Formula	System	Method	Remark	Result
melt-quenched amorphous Fe–Al–Si–B (60 at.% Fe, 19 at.% Al, 7 at.% Si and 14 at.% B)	-	r2SCAN	a learned potential made the glass	mass density (ρ) 6.13 g/cm³
glassy ZnSnO (atomic ratio Zn:Sn:O = 20:20:60)	O-site H	HSE06	this method failed its lab check; a learned potential made the glass; often metastable	standard deviation of the (+1/-1) trap level above E<sub>V</sub> among sites 0.27 eV
amorphous Si46N31C23 at 2.801 g/cm³	-	r2SCAN with HSE06's shift	a learned potential made the glass; this method failed a lab check: refractive index	refractive index at 633 nm 2.436
amorphous Zn58Ge22In14Sn6 oxide	-	r2SCAN+rVV10	a learned potential made the glass	300 K min. thermal conductivity (Cahill-Pohl) 0.92 W m⁻¹ K⁻¹; Cahill minimum lattice thermal conductivity κ<sub>min</sub> at high temperature 1.0 W m⁻¹ K⁻¹; longitudinal sound velocity v<sub>l</sub> 4.99 km s⁻¹; shear wave speed 2.50 km s⁻¹
glassy SnZnZrInO<sub>x</sub> (Sn:Zn:Zr:In = 51:29:11:9)	-	r2SCAN+rVV10	a learned potential made the glass	300 K min. thermal conductivity (Cahill-Pohl) 0.96 W m⁻¹ K⁻¹; Cahill minimum lattice thermal conductivity κ<sub>min</sub> at high temperature 1.1 W m⁻¹ K⁻¹; longitudinal sound velocity v<sub>l</sub> 5.24 km s⁻¹; shear wave speed 2.65 km s⁻¹
amorphous Si95Al5 oxynitride with 50% N	-	r2SCAN	a learned potential made the glass	static dielectric constant 6.599
glassy HfO (atomic ratio Hf:O = 33.3:66.7)	O-site H, average over sites, Fermi level at the valence band maximum, referenced to the H<sub>2</sub> and O<sub>2</sub> molecules	r2SCAN	the same calculation in HSE06 failed its lab check; a learned potential made the glass	E<sub>f</sub> (q = +1) 1.79 eV; E<sub>f</sub> (q = 0) 5.78 eV; E<sub>f</sub> (q = -1) 9.60 eV
an amorphous solid of 25.0% Ag, 25.0% Sb, 50.0% Te by atoms	-	r2SCAN+rVV10	a learned potential made the glass; its conductivities tend to be high	300 K min. thermal conductivity (Cahill-Pohl) 0.30 W m⁻¹ K⁻¹; Cahill minimum lattice thermal conductivity κ<sub>min</sub> at high temperature 0.30 W m⁻¹ K⁻¹; longitudinal sound velocity v<sub>l</sub> 2.57 km s⁻¹; shear wave speed 1.34 km s⁻¹